{"formula": "α-diarsenic tritelluride(100) surface", "case": "7.0 Å thick film", "xc": "BLYP", "conduction band minimum below the vacuum level [eV]": 3.79}
{"formula": "tetrataenite (NiFe)", "case": "(110) facet, 10.5 Å thick film", "xc": "WC", "remark": "doubtful", "spin polarisation in the vicinity of the Fermi level [%]": -55.64}
{"formula": "CsCl-type MgRh(110) surface", "case": "10.9 Å thick film", "xc": "PW91", "calculated energy gap [eV]": 0.00}
{"formula": "Si3C2Ge(100) surface", "sg": "I-4m2", "case": "9.8 Å thick film", "xc": "PBEsol", "remark": "doubtful: the k-mesh, or the interpolation on it, may be too coarse", "surface energy γ [J/m2]": 1.13}